r²SCAN molecular dynamics run on reorganized amorphous Si3N4 network with fluorine and NH present, one impact of a neutral 35 eV Ar atom, normally incident, offset 0.1 Å from the centre of the widest interatomic gap at the top, straight-line path 0.24 Å from the H 1.7 Å below the top and 0.37 Å from the N 2.5 Å below the top, T_s = 0 K, depth positive into the host from its highest atom, negative above (remark: one trajectory, not a mean; a learned potential made the glass) finished: E_k(slab) after 267.6 fs = 5.11 eV
rev-vdW-DF2 run on reaction MoCp2Cl2(g) + 6 H2(g) → Mo(s) + 5 C2H4(g) + 2 HCl(g) (remark: this method missed its lab check, putting depositions too far uphill) finished: ΔE_elec of reaction = 0.98 eV, reaction free energy ΔG(T = 200 °C, p_i = 1 bar for each gas) = 0.59 eV, reaction free energy ΔG(T = 300 °C, p_i = 1 bar for each gas) = 0.38 eV, reaction free energy ΔG(T = 400 °C, p_i = 1 bar for each gas) = 0.19 eV
HSE06 ΔSCF on r²SCAN+rVV10 geometries run on amorphous HfO2 surface with F at an areal density of 6.7 atoms/nm², surface F atom (bonded to Hf; 1.7 Å below the adsorbate-free surface's top heavy atom) beside intact adsorbed PH3, 0.84 nm⁻² coverage (remark: its lab check passed, but had no case like this; one small patch, and a learned potential made the glass; the surface is metastable, as it has a lower form; a bond of the surface opens) finished: F 1s binding energy (referenced to the vacuum level of the adsorbate-free surface, calibrated to one measured line) = 690.32 eV
harmonic transition-state theory on optB88-vdW//rev-vdW-DF2 run on the reaction CH3CH2I* → C2H5* + I* on Rh(111) precovered with 1.9 (MeCp) per nm², 1.57 nm² cell (remark: the same calculation in rev-vdW-DF2 missed its lab check on clean surfaces' barriers) finished: lg(k_fwd/s⁻¹) at 200 °C = 9.8, lg(k_fwd/s⁻¹) at 300 °C = 10.4, lg(k_fwd/s⁻¹) at 400 °C = 10.8, log10 of the backward rate constant in site⁻¹ s⁻¹ at 300 °C and unit coverages = -1.4
DD-r²SCAN run on rutile GeO2, Co_Ge, net magnetization 1 μB (q = 0), 0 μB (q = -1) (remark: a lower electronic state was found; such barriers missed their lab check, and real ones can be far lower) finished: classical electron capture barrier at charge 0 from the configuration coordinate diagram = 2.33 eV, hole capture barrier E_b (classical, CCD, initial charge state q = -1) = 0.24 eV, hole capture barrier from Marcus theory (initial charge state -1) = 0.22 eV
rev-vdW-DF2 run on BN/In2Te3 heterobilayer with polar α-In2Se3-type In2Te3, √3×√3 on 1×1 cells, rotated by 30°, the polar layer strained to fit, the polar layer's dipole towards BN, which lies on its fourfold side (remark: not checked against measurements; sensitive to the choice of valence shells) finished: interlayer binding energy = 13.82 meV/Å², vertical separation between the closest atomic planes of neighboring layers = 3.580 Å
DFT (PBEsol) run on clean Ir(111), band of the skeletal bend at Ti bonded to three Ir and three N (one mode per cell) at the reacting site after the step Ti(NMe2)4 → Ti(NMe2)3* + NMe2*, 1.0 nm² supercell (remark: not checked against measurements; the product may have lower forms) finished: per-cell infrared absorption intensity for light polarized normal to the surface = 0.0 km/mol
r²SCAN molecular dynamics run on H-passivated Si(111) (one H per top-layer Si), one impact of a neutral 25 eV Ar atom, normal incidence at 0 K, aimed 0.1 Å off the highest Si, the path missing an H 1.5 Å above the top by 0.10 Å and a top-level Si by 0.10 Å, z measured downward from the host's highest atom, negative above it (remark: one trajectory, not a mean) finished: increase in potential energy at t = 349 fs = 11.26 eV